First-principles data

CrAlMgO₄ (Imma, No. 74) by HSE06 hybrid DFT => calculated E_gap 5.19 eV
La₂SeS₂ (Cmc2₁, No. 36) by HSE06 hybrid DFT => calculated E_gap 1.31 eV
ordered Mg₀.₇₅Hg₀.₂₅O (Pmn2₁, No. 31) by GW (G0W0@r2SCAN) => calculated E_gap 3.22 eV
BaPdIO6 (C2) by HSE06 hybrid DFT => calculated E_gap 2.36 eV